First-principles data

## Ti3Se5S, isolated sheet, under an in-plane biaxial strain of +1.5%
revPBE results
work function: 5.30 eV